Computed values

the reaction AlH2(acac)* → AlH2* + acac* on Al/Ru-terminated RuAl(110), acac: acetylacetonate; harmonic transition-state theory on optB88-vdW//rev-vdW-DF2 (remark: the same calculation in rev-vdW-DF2 missed its lab check on barriers; only an estimate, as no saddle converged); log₁₀ of the forward rate constant k_f (s⁻¹) at 200 °C -14.5; log₁₀ of the forward rate constant k_f (s⁻¹) at 300 °C -10.1; log₁₀ of the forward rate constant k_f (s⁻¹) at 400 °C -7.1; log10 of the reverse rate coefficient in s⁻¹ per surface site at 300 °C, for unit coverages of the reacting species 1.4; log10 γ at 300 °C, γ = reaction probability per gas-surface collision 0.0
a-HfO2/ML-MoS2, O atom (bonded to 2 Hf at 1.91 to 1.97 Å with an angle of 122°; 2.3 Å from the defect's centre; 1.2 Å into the amorphous HfO2 from the interface) at an O vacancy (charge +2; 3.1 Å into the amorphous HfO2 from the interface) in a stack; r²SCAN ΔSCF on HSE06+D3(BJ) geometries (remark: atoms' shifts narrowly missed their lab check; one small model of the interface); defect-induced shift in the O 1s binding energy of the same atom 0.98 eV